Computed values

GGA-PBEsol run on TiIrSi (Pnma, #62), neutral V_Ir, 24 atoms per supercell, pure elements as reference finished: energy of formation = 3.14 eV